DFT results

| Crystal | Symmetry | Case | Theory | Remark | Result |
|---|---|---|---|---|---|
| (110) Pb2Sn4S3Se3 surface | #10 | 3.6 Å slab | LDA | - | electron affinity 4.43 eV |
| TaNbInC | P-6m2 | neutral C vacancy, 32-atom cell, from the pure elements | r²SCAN | - | formation energy 2.45 eV |
| (010) W4B3 surface | #12 | 7.7 Å slab | WC | doubtful: it includes the strain energy of another functional's geometry | surface energy 3.88 J/m2 |
| (010) RbAgH2Br4 surface | #23 | 8.1 Å slab | HISS | - | electron affinity 2.31 eV |
| (110) RhNiAl2 surface | #225 | 4.1 Å slab | HSE | - | work function 4.82 eV |
| K2IrO4 | C2/m | - | r2SCAN+D3(BJ) | - | magnetic moment 0.14 μB/atom |
| Te3Se4 | C2/m | Sb substituting for Se (4-fold site), 1 in 20 | r2SCAN+rVV10 | - | calculated gap between filled and empty levels 0.000 eV |
| (110) TlInF3 surface | #12 | 8.4 Å slab | HSE | - | electron affinity 2.79 eV |
| (11-20) SrCaNCl surface | #160 | 7.5 Å slab | GGA-PBEsol | - | ionization potential 2.66 eV |
| (11-20) CoCu2Al4 surface | #166 | 5.5 Å slab | EAM (force field) | - | surface energy 1.41 J/m2 |
| TaVSi | P4/nmm | (100) surface, 5.3 Å film | r2SCAN+SOC | - | surface energy 2.93 J/m2 |
| Ag2ZnSiTe4 | #121 | Sb-on-Si substitution, 1 in every 5 substituted | r²SCAN | doubtful | calculated widest gap near the Fermi level 0.611 eV |
| InGa2As3 | #157 | Sb-on-As substitution (next to 4 Ga), 1 in every 18 substituted | r2SCANh+SOC | - | calculated widest gap near the Fermi level 0.784 eV; calculated gap between filled and empty levels 0.784 eV |
| Ti6AlAs2 | #189 | - | MACE-MPA-0 (machine-learned potential) | - | elastic constant C44 90.69 GPa; Poisson's ratio (Hill average) 0.321 |
| (11-20) Cd3Hg2SeTe4 surface | #160 | 4.5 Å slab | PBEsol+D3(BJ) | - | ionization potential 5.39 eV |
| delafossite silver aluminate | #166 | Se-on-O substitution, 1 in every 26 substituted | r²SCAN | - | lattice constant a 2.906 Å; lattice constant c 18.69 Å; mean distance from the doped site to its 4 nearest neighbours 2.348 Å; change in volume per atom 3.468 % |
| LaPdZnGe2 | #119 | neutral Zn-on-Pd antisite defect, 25-atom supercell | r2SCAN+SOC | doubtful: the average over energy may be far from the value at the Fermi level itself, and can even change the other way | density of states within about 0.4 eV of the Fermi level 0.234 states/eV per atom |
| CuGeSiP3 | #8 | - | HSE | doubtful | calculated smallest direct gap 0.427 eV |
| L10 titanium aluminide | - | Ru-on-Ti substitution, 1 in every 16 substituted | mBEEF | - | density of states within about 0.4 eV of the Fermi level 0.770 states/eV per atom |
| Sr2PdAg | - | (110) slab, ≈13 Å thick, Ag → Li substitution at the outermost Ag sites | GGA-PBEsol | - | mean distance to the nearest neighbour 3.078 Å; height between the outermost atoms 11.11 Å; distance from a replaced site to the nearest atom of the rest of the film 3.172 Å |
| Ag2Bi2O2SSe | P4mm | - | optB88-vdW | - | calculated widest gap near the Fermi level 0.480 eV; calculated gap between filled and empty levels 0.480 eV |
| Ta3W2Mo | Cmmm | - | rev-vdW-DF2 | - | density of states within about 0.4 eV of the Fermi level 0.762 states/eV per atom |
| Ta2Mo2S5Se3 | #156 | - | HISS | - | density of states within about 0.4 eV of the Fermi level 0.293 states/eV per atom |
| (110) K2IrCl2Br4 surface | #12 | 11.5 Å slab | GGA-PBEsol | - | surface energy 0.08 J/m2 |
| Hf2TiGa2 | #127 | - | GGA-PBEsol | - | formation energy -0.47 eV/atom |
| CoSn2 | I4/mcm | Ir substituting for Co, 1 in 8 | OFR2 | - | density of states within about 0.4 eV of the Fermi level 0.515 states/eV per atom |
| MgSnN2 | I-42d | (110) surface, 8.5 Å film | r²SCAN | - | ionization potential 5.28 eV |
| (110) Ca3MgIn4 surface | #123 | 7.9 Å slab | r²SCAN | doubtful: the cell's symmetry or starting geometry may have kept it from a lower structure | distance between the film's outermost nuclei 5.616 Å |
| RuIrCu2Al8 | P422 | neutral Cu vacancy (next to 8 Al and 2 Ir), 48-atom cell | HSE | - | density of states within about 0.4 eV of the Fermi level 0.355 states/eV per atom |
| (100) AgCu2PSe4 surface | #121 | 8.6 Å slab | HSE | - | ionization potential 5.84 eV |
| HfZr5FeNi | #42 | - | r²SCAN | - | density of states within about 0.4 eV of the Fermi level 0.944 states/eV per atom; spin polarisation near the Fermi level -10.50 %; largest spin moment on one atom 1.336 μB |
| (010) Ga4N3As surface | #8 | 5.0 Å slab | HSE | - | ionization potential 5.80 eV |